Simulation summary

crystal & case & functional & remark & defect formation energy E$_{f}$ for q = 0 [eV] \\
\hline
As_Ga centre near the interface of Al$_{2}$O$_{3}$-capped In$_{0.5}$Ga$_{0.5}$As(110) & 0.9 Å into the In0.5Ga0.5As from interface 2, the lower (110) face of In0.5Ga0.5As against Al2O3, at a site bonded to 3 As + 1 O, Fermi level at the VBM of In0.5Ga0.5As, against grey As and α-Ga & hybrid DFT (HSE06) & one site in one model; a hybrid's energy for a metal is a doubtful reference; not checked against measurements & 1.17 \\